Calculated properties

Sc2AlN3 in P-3m1, No. 164, ordering with P3m1 symmetry, 17% of pairs unlike by PBE0 (remark: doubtful: it includes the strain energy of another functional's geometry) => E_rel (reference: P-3m1 ordering, 33% unlike pairs) 7.032 meV per atom
BaSr2O3 in P-3m1, No. 164, ordering with P3m1 symmetry, 17% of pairs unlike by rigid-ion Morse (force field) => E_rel (reference: P-3m1 ordering, 33% unlike pairs) 1.106 meV per atom
K2NaCl3 in P-3m1, No. 164, ordering with P-3m1 symmetry, 17% of pairs unlike by DFT-PBE => E_rel (reference: P-3m1 ordering, 33% unlike pairs) -0.109 meV per atom
ZrTi2N3 in P-3m1, No. 164, ordering with P-3m1 symmetry, 17% of pairs unlike by optB86b-vdW (remark: doubtful: it includes the strain energy of another functional's geometry) => E_rel (reference: P-3m1 ordering, 33% unlike pairs) 1.245 meV per atom
Pb2GeSe3 in P3m1, P3m1 order with 17% unlike pairs by DFT-PBEsol (remark: doubtful: the cells may differ in a second way, such as a distortion that only some of them made, so their differences needn't come from the stated change) => E_rel (reference: P-3m1 ordering, 33% unlike pairs) 1.346 meV per atom
ScInAlN3 in P-3m1, No. 164, ordering with P-3m1 symmetry, 17% of pairs unlike by LAK (remark: doubtful: it includes the strain energy of another functional's geometry) => E_rel (reference: P-3m1 ordering, 33% unlike pairs) -5.705 meV per atom
TiTaNbC3 in P-3m1, P-3m1 order with 0% unlike pairs by SevenNet-0 (machine-learned potential) => E_rel (reference: P-3m1 ordering, 33% unlike pairs) 9.135 meV per atom
Hf3S4Se2 in P3m1, No. 156 by B3LYP (remark: doubtful: it includes the strain energy of another functional's geometry) => E_rel (reference: P-3m1 ordering, 33% unlike pairs) 0.092 meV per atom
Ga3Te2S in P3m1, No. 156, ordering with P3m1 symmetry, 33% of pairs unlike by DFT (LDA) (remark: doubtful: it includes the strain energy of another functional's geometry) => E_rel (reference: P-3m1 ordering, 33% unlike pairs) 0.222 meV per atom
Zr4Nb2C3N3 in P-3m1, No. 164, ordering with P-3m1 symmetry, 17% of pairs unlike by TPSS (remark: doubtful: it includes the strain energy of another functional's geometry) => E_rel (reference: P-3m1 ordering, 33% unlike pairs) 10.53 meV per atom
LaIn2N3 in P-3m1, No. 164, ordering with P-3m1 symmetry, 17% of pairs unlike by r2SCAN+SOC => E_rel (reference: P-3m1 ordering, 33% unlike pairs) 31.19 meV per atom
In2AlP3 in P-3m1, No. 164, ordering with P3m1 symmetry, 33% of pairs unlike by LAK (remark: doubtful: it includes the strain energy of another functional's geometry) => E_rel (reference: P-3m1 ordering, 33% unlike pairs) -1.713 meV per atom